Computed values

An N atom (in C6H18N3Ti; bonded to 2 C and Ti; one of 3 alike) of the adsorbed product of the step O-H* + Ti(NMe2)4 → O-Ti(NMe2)3* + HNMe2 on AlN(10-10), with one OH on each top Al and one H on each top N (coverage 1.08 per nm²) was studied in r2SCAN on r2SCAN+rVV10 geometries (remark: the surface is metastable, as it has a lower form; the product may have lower forms), where its atoms-in-molecules (AIM) charge on N in the ground state equals -1.28 e, its Bader charge on core-ionised N, counting the hole's positive charge equals -1.19 e, its Bader electrons gained by the adsorbate upon core-hole creation (overestimates the charge transfer) equals 0.15 and its range of initial-state N 1s core-level shifts among like atoms (max − min) equals 0.19 eV.